Computed values

clean Mo(110), reaction Mo(CO)6 → Mo(CO)5* + CO* at a full inhibitor layer of methanethiol (bound by MeSH → CH3S* + ½ H2; 7.8 per nm²), surface cell area 1.54 nm² by r²SCAN+rVV10 (remark: not checked against measurements) -> reaction energy to the adsorbed products, relative to the separated reactants 0.55 eV